DFT results

* LaRhGe(001) surface [C2/m], film thickness 10.4 Å: HSE06 hybrid DFT work function φ 2.5 eV
* BaCoSi<sub>2</sub>, (100)-oriented slab, slab thickness of about 10 Å, indexed in the ordered cell, Ba atoms nearest the surface replaced with La: HSE06 hybrid DFT work function φ 3.7 eV